{"compound": "the reaction Rh(acac)3* → Rh(acac)2* + acac* on Rh(111) precovered with 5.7 CO per nm²", "system": "1.57 nm² cell, acac: acetylacetonate", "method": "optB88-vdW//rev-vdW-DF2", "remark": "the same calculation in rev-vdW-DF2 missed its lab check on clean surfaces' barriers; the saddle has no imaginary mode on a rigid slab; DFT didn't follow the whole path; the clean surface's value is doubtful", "ΔΔE_TS (covered − clean, each vs. gas phase) [eV]": 0.42}
{"compound": "HfZrO4", "space_group": "Pc", "system": "(Y_Zr–V_O) defect complex, polar orthorhombic phase, Hf and Zr in alternate (001) planes, charge 0, spin 1/2, on the O site with 1 Hf and 2 Zr at a mean 2.11 Å, about C1 symmetry, nucleus: O with 2 Hf at 2.04 to 2.13 Å and 1 Zr at 2.17 Å, 2.13 Å from the atom with the most spin", "method": "HSE06", "isotropic ¹⁷O hyperfine constant A_iso [MHz]": -7.90, "¹⁷O anisotropic hfi parameter (A∥ − a)/2 [MHz]": -1.84, "oxygen-17 quadrupole coupling constant (QCC) [MHz]": 2.29, "EFG asymmetry parameter η": 0.61, "local spin population from Voronoi analysis [electrons]": 0.035, "N_s↑ − N_s↓ in the atom's PAW sphere [electrons]": 0.001}
{"compound": "stibnite Sb2S3", "space_group": "Pnma", "system": "Ag_Sb center, 4c site, 6-fold coordinated by sulfur, average site–S distance 2.84 Å", "method": "DD-RSH-CAM", "remark": "a lower state may be missing; less sure for a partly filled d or f shell", "(0/2−) thermodynamic transition level above the valence band edge [eV]": 0.55, "(0/2−) thermodynamic transition level below the conduction band edge [eV]": 1.26}
{"compound": "reaction Ni(CH2CHCH2)(Cp)* → Ni(CH2CHCH)(Cp)* + H* on Ni/Si-terminated NiSi(111) precovered with 2.6 N(CH3)2 per nm²", "system": "surface cell area 1.16 nm²", "method": "RPBE//rev-vdW-DF2", "remark": "the layer rearranges into a higher form than its reference, and a lower one may exist; the barrier may be too low, as DFT didn't follow the whole path; any barrier to entering the layer is left out", "apparent activation energy relative to the gas-phase reactant [eV]": 2.12}